First-principles data

polar Pca2_1 Hf0.5Zr0.5O2(001) slab between the (110) faces of two molybdenum electrodes shorted together, 8 cation planes thick, ordered alloy, bcc Mo strained to fit the film, abrupt single-domain model, polarization counted from cubic fluorite, with Al in place of all the outermost cations and 1/2 O removed for each outermost cation at its top interface, polarized away from the top interface, at the interface that the polarization points away from by r2SCAN+rVV10 (remark: not checked against measurements; the film reconstructed here) → number of contacts from film O to electrode Mo, normalized by interface area 11.4 per nm², minimum O(film)–Mo(electrode) interatomic distance d_min 2.06 Å, average O(film)–Mo(electrode) contact distance 2.14 Å, number of contacts from film Al to electrode Mo, normalized by interface area 10.1 per nm², minimum Al(film)–Mo(electrode) interatomic distance d_min 2.76 Å, average Al(film)–Mo(electrode) contact distance 3.04 Å